Calculated properties

crystal & symmetry & method & result \\
\hline
orthorhombic Ca1 Cd1 Rb2 Sb2 & No. 72 & r²SCAN + spin-orbit coupling & VB spin splitting 0.00 meV; linear-in-k valence-band spin-splitting parameter 0.00 eV Å; conduction-band spin splitting 0.00 meV; k-linear conduction-band spin-splitting coefficient 0.00 eV Å \\
In$_3$AgTe$_4$ & P-4m2 & r²SCAN+rVV10 & mean Bader charge on silver atoms 0.13 e; mean Bader charge on indium atoms 0.73 e; mean Bader charge on tellurium atoms -0.58 e \\
SrMg5Sn2 & Immm & DFT (r2SCAN) & electronic density of states at the Fermi level N(E$_F$) 0.28 per eV per atom \\
AlAu$_6$Ca$_{12}$ & Im-3 & DFT (r2SCAN) & mean Bader atomic volume of calcium 18.2 Å³; mean Bader atomic volume of gold 44.0 Å³; mean Bader atomic volume of aluminum 80.3 Å³ \\